Computed values

Calculations on C8H10FN3O5 (P21, #4) with r²SCAN+rVV10 yield an average Bader volume of C of 6.2 Å^3, an average Bader volume of H of 4.8 Å^3, an average Bader volume of O of 16.1 Å^3, an average Bader volume of N of 12.4 Å^3 and an average Bader volume of F of 16.0 Å^3. With r2SCAN meta-GGA, we obtain for LaPdZnSi2 (I-4m2) an average Bader volume of La of 21.0 Å^3, an average Bader volume of Pd of 19.9 Å^3, an average Bader volume of Zn of 14.1 Å^3 and an average Bader volume of Si of 18.1 Å^3. With r2SCAN meta-GGA, we obtain for Sc13Ni6In (R-3m, #166) an average Bader volume of Sc of 14.0 Å^3, an average Bader volume of Ni of 24.3 Å^3 and an average Bader volume of In of 40.9 Å^3. Calculations on Ni2AlO4 (Imma) with r²SCAN+U yield an average Bader volume of Ni of 8.9 Å^3, an average Bader volume of Al of 3.1 Å^3 and an average Bader volume of O of 11.4 Å^3. Calculations on SrZrV2O8 (P-3m1, #164) with r2SCAN meta-GGA yield an average Bader volume of Sr of 17.8 Å^3, an average Bader volume of Zr of 10.2 Å^3, an average Bader volume of V of 7.6 Å^3 and an average Bader volume of O of 17.5 Å^3. With r2SCAN meta-GGA, we obtain for Ca2In5Bi (Pbam, #55) an average Bader volume of Ca of 14.7 Å^3, an average Bader volume of In of 29.6 Å^3 and an average Bader volume of Bi of 36.6 Å^3. Calculations on Tl4VCl6 (P4/mnc, #128) with r²SCAN+U+rVV10 yield an average Bader volume of Tl of 29.2 Å^3, an average Bader volume of V of 11.3 Å^3 and an average Bader volume of Cl of 29.2 Å^3. With r2SCAN meta-GGA, we obtain for MnPd15Sn4 (P4/mmm) an average Bader volume of Mn of 11.1 Å^3, an average Bader volume of Pd of 16.2 Å^3 and an average Bader volume of Sn of 15.4 Å^3.